Compound, Symmetry, System, Functional, Remark, Result
low-density amorphous InGaZnO₄ (4.75 g/cm³), -, "O atom (of a hydroxyl; neighbours In at 2.20 Å (which has 4 O), In at 2.25 Å (5 O), In at 2.34 Å (6 O); H at 0.972 Å; 0.97 Å from the defect) at interstitial H (charge +1; as a hydroxyl; nearest metals In at 2.5 Å, In at 2.6 Å, In at 2.7 Å, Zn at 2.9 Å and Ga at 3.2 Å)", HSE06 ΔSCF on r2SCAN geometries, "a learned potential made the glass; without the cell's charged background, about 0.2 eV higher per unit of positive charge", core-electron binding energy shift ΔCEBE of O 1s from the O mean in the defect-free film 2.26 eV
amorphous SiO₂ film with Mo(110) top and bottom electrodes and 1.8 × 10¹⁴ cm⁻² of extra oxygen, -, O atom (bonded to 2 Si at 1.64 to 1.70 Å with an angle of 102°; 3.6 Å from the defect's centre; 3.2 Å into the amorphous SiO2 from the electrode's outer plane) at Cl on O's site (2.0 Å into the amorphous SiO2 from the electrode's outer plane) in a stack, PBEsol ΔSCF on r2SCAN geometries, "atoms' shifts narrowly missed their lab check; one small model of the interface; the stack has a lower, rebuilt form; includes a wider rearrangement of the stack; atoms move off their sites; a final state screened by an electron from the metal, up to 1 eV under the poorly screened one", "O 1s chemical shift relative to the same atom in the absence of the defect -1.12 eV; initial-state term of ΔE_B(O 1s) relative to the same atom in the defect-free model -0.49 eV; O 1s ΔBE, final-state part (with defect minus without, same atom) -0.63 eV"
clean Mo(110) surface, -, "O atom (bonded to C and Al, and to 2 Mo of the surface) of intact adsorbed AlMe2(OiPr), adsorption density 0.89 nm⁻²", RPBE ΔSCF on r2SCAN+rVV10 geometries, "not checked against measurements; at best metastable, as a reacted form is lower", "core-level O 1s binding-energy shift (relative to O bonded to C and Al in gaseous AlMe2(OiPr), after adding the adsorbate-free surface's work function) -0.19 eV"
alpha-Al₂O₃, No. 167, "C_{O}-Hᵢ complex, charge +1, atom: O with 1 C at 1.71 Å and 3 Al at 1.84 to 2.04 Å, 1.7 Å from the defect", PBEsol ΔSCF on r2SCAN geometries, such values missed their lab check, O 1s binding energy shift with respect to the pristine bulk 1.37 eV
"amorphous multicomponent oxide with In, Ga and Zn cations in a mole ratio of 3:1:2", -, O atom (of those within 4 Å) whose 1s level changes most at an O vacancy holding one H (charge -1; with two electrons trapped on metals), LAK ΔSCF on r2SCAN geometries, "not checked against measurements; a learned potential made the glass; without the cell's charged background, about 0.2 eV higher per unit of positive charge; most sites may ionize in a larger cell; some sites include a lasting rearrangement of the glass; most sites are probably less stable than at charge +1", "O 1s ⟨ΔE_b⟩ over 10 sites (zero at the mean O binding energy of the film without defects) -0.43 eV; lowest of 10 site-resolved oxygen 1s binding-energy shifts, with the oxygen mean in the defect-free film taken as zero -0.92 eV; highest of 10 site-resolved oxygen 1s binding-energy shifts, with the oxygen mean in the defect-free film taken as zero 0.71 eV"
"indium zinc oxide (amorphous, 5 In per 1 Zn)", -, "O atom (neighbours In at 2.01 Å (which has 5 O), In at 2.08 Å (5 O), In at 2.09 Å (6 O)), pristine structure from quench run 1", LAK ΔSCF on r2SCAN geometries, not checked against measurements; a learned potential made the glass, core-electron binding energy shift ΔCEBE of O 1s from the O mean in the defect-free film 0.33 eV
Al2O3 on Al0.25Ga0.75N(0001), -, O atom (bonded to 3 Al at 1.74 to 1.84 Å; 2.8 Å from the defect's centre; 5.1 Å into the amorphous Al2O3 from the interface at the Ga face (0001) of Al0.25Ga0.75N) at an O vacancy (charge 0; 3.2 Å into the amorphous Al2O3 from the interface at the N face (000-1) of Al0.25Ga0.75N) in a stack, PBEsol ΔSCF on HSE06 geometries, atoms' shifts narrowly missed their lab check; one small model of the interface; the glass has partly ordered, "O 1s chemical shift relative to the same atom in the absence of the defect -0.04 eV; initial-state term of ΔE_B(O 1s) relative to the same atom in the defect-free model 0.25 eV; O 1s ΔBE, final-state part (with defect minus without, same atom) -0.29 eV"
clean NiSi(010) surface (indexed in Pnma with b as the shortest axis), -, "O atom (bonded to C) of intact adsorbed CO, adsorption density 0.89 nm⁻²", r2SCAN ΔSCF on r2SCAN+rVV10 geometries, "not checked against measurements; the thin slab distorts; the surface is metastable, as it has a lower form", "O 1s XPS chemical shift referenced to O bonded to C in the free CO molecule after addition of the adsorbate-free surface's work function -5.15 eV; initial-state contribution to the O 1s core-level shift relative to O bonded to C in gas-phase CO, with the work function of the adsorbate-free surface added -0.35 eV; final-state relaxation contribution to the O 1s chemical shift from oxygen bonded to carbon in the free CO molecule, vacuum-referenced by adding the adsorbate-free surface's work function -4.80 eV"
bixbyite In₂O₃, -, "Si_{In}, charge +1, on the In site with 6 O at 2.18 Å, atom: O with 1 Si at 1.86 Å and 3 In at 2.22 to 2.31 Å, 1.9 Å from the defect", HSE06 ΔSCF on r2SCAN geometries, such values missed their lab check, O 1s binding energy shift with respect to the pristine bulk 0.50 eV
O-enriched TiN(001)/monoclinic ZrO₂(010)/TiN(001) heterostructure (O excess of 5.5 nm⁻²), -, O atom (bonded to 1 Al at 2.00 Å and 5 Ti at 2.23 to 2.38 Å; bonded to the added Al; in the electrode's outer plane) at Al on N's site (2.0 Å into the monoclinic ZrO2(010) from the electrode's outer plane) in a stack, LAK ΔSCF on r2SCAN geometries, atoms' shifts narrowly missed their lab check; one small model of the interface; includes a wider rearrangement of the stack; atoms move off their sites; the shift's zero is unsure by a few tenths of an eV, O 1s core-level shift relative to the mean binding energy 3 to 5.5 Å from the metal in defect-free monoclinic ZrO₂(010) 0.43 eV
HfO₂/SiO₂/Si(110), -, O atom (bonded to 1 Si at 1.62 Å and 2 Hf at 2.14 to 2.17 Å; 0.5 Å into the amorphous HfO2 from the SiO2/HfO2 interface nearest the channel's upper face) in a stack, HSE06 ΔSCF, atoms' shifts narrowly missed their lab check; one small model of the interface; includes this model's interface dipole, O 1s binding energy minus its mean inside the amorphous SiO₂ on the top side of the channel -0.49 eV
Al₂O₃-on-GaN heterostructure with (0001) substrate orientation, -, O atom (bonded to 3 Al at 1.77 to 2.08 Å; 3.0 Å from the defect's centre; 3.4 Å into the amorphous Al2O3 from the interface at the Ga face (0001) of GaN) at an O vacancy (charge +2; 0.8 Å into the amorphous Al2O3 from the interface at the Ga face (0001) of GaN) in a stack, PBEsol ΔSCF on HSE06 geometries, atoms' shifts narrowly missed their lab check; one small model of the interface; the glass has partly ordered; includes a wider rearrangement of the stack, "O 1s chemical shift relative to the same atom in the absence of the defect 0.89 eV; initial-state term of ΔE_B(O 1s) relative to the same atom in the defect-free model 1.11 eV; O 1s ΔBE, final-state part (with defect minus without, same atom) -0.22 eV"